Task: estimate the GW (G₀W₀@r2SCAN) result for In4Ga2P5As (space group P3m1).
Answer: computed band gap 1.0 eV

Q: What does HSE06 give for TiVO$_4$ (space group Pmc2$_1$, No. 26)?
A: The energy of formation is -2.8 eV per atom.

Q: What does PBEsol+DMFT give for CrAu$_2$ (space group Pnma, No. 62)?
A: The largest lasting moment of a d shell in the paramagnet is 4.371 μB and the largest instantaneous moment of a d shell is 4.451 μB.

Q: What does WC give for CrCoGe (space group P6$_3$/mmc, No. 194)?
A: The density of states within about 0.2 eV of the Fermi level is 0.919 states/eV per atom, the spin polarisation near the Fermi level is 23.96 % and the largest spin moment on one atom is 1.688 μB.

Task: estimate the HSE06 result for Cu$_2$InGaS$_4$ (space group I$\bar{4}$2m, No. 121) (at 3 GPa).
Answer: computed smallest direct gap 1.622 eV and hole mass (harmonic mean over directions) 0.434 m_e

Q: What does r2SCAN+rVV10 give for TiMnTe$_8$ (space group P422, No. 89) (remark: doubtful)?
A: The spin polarisation near the Fermi level is 37.27 %.

Q: What does r2SCAN+rVV10 give for MoIrAu (space group P2$_1$/m, No. 11)?
A: The energy of formation is 0.0 eV per atom.

Q: What does WC give for vanadyl phosphate (space group P4$_2$/mbc, No. 135)?
A: The mean electron mass is 2.57 electron masses.